First-principles data

a single Ir adatom on Ni(100) / RPBE / shortest interatomic distance to Ni at the equilibrium adsorption site (lowest in energy) 2.39 Å / height above the topmost atom of the clean surface at the most stable adsorption site 1.61 Å / Bader charge at the most stable site -0.38 e / absolute Hirshfeld spin moment of the adatom at its most stable site 1.43 μ_B